When an O atom (bonded to 2 In and 2 Ga; 2.86 Å from the defect) (the higher in coupling of 2 such) at an O vacancy holding one H (charge -1; as H on metal; the missing O was bonded to 3 In and 1 Zn; nearest metals Zn at 1.5 Å, Zn at 1.7 Å, Zn at 1.8 Å, Zn at 2.4 Å and Zn at 3.2 Å) in InGaZnO4 in the amorphous state is calculated with HSE06 on r2SCAN geometries (remark: such values missed their lab check; a learned potential made the glass; metals trap two of the electrons, and in HSE06 such forms are almost never as stable as charge +1; includes a lasting rearrangement of the glass), the quadrupole coupling C_Q of ¹⁷O is 2.40 MHz.